BiSb3Se6, two-dimensional structure / rev-vdW-DF2 / computed width of the largest electronic gap close to E_F 0.581 eV / computed E_LUMO − E_HOMO 0.581 eV
6H-ZnS, point defect V(S)^× (site 1 of 3), 36 atoms per supercell / PBE0@PBE / computed width of the largest electronic gap close to E_F 3.298 eV / computed E_LUMO − E_HOMO 3.298 eV; vs experiment: undoped ZnS (6H, P63mc): band gap 3.84 eV